DFT results

At the r2SCAN level, Ba24Zr5VO36 (P-1) shows an enthalpy of formation of -3.06 eV/atom.